Sc2TiN3 (P-3m1, No. 164), (10-12) facet / DFT (r2SCAN) / surface energy γ: 1.39 J m-2